{"formula": "Mg3FeO4", "sg": "I4/mmm", "xc": "r2SCAN+U", "E_form [eV per atom]": -2.63}
{"formula": "CoNi2Pt2", "sg": "R-3m", "xc": "r2SCAN", "E_form [eV per atom]": 0.03}
{"formula": "GeSiHCl", "sg": "P3m1", "xc": "r2SCAN", "E_form [eV per atom]": -0.36}
{"formula": "Ba2CuInO3Te", "sg": "P4/nmm", "xc": "r2SCAN+rVV10", "E_form [eV per atom]": -2.02}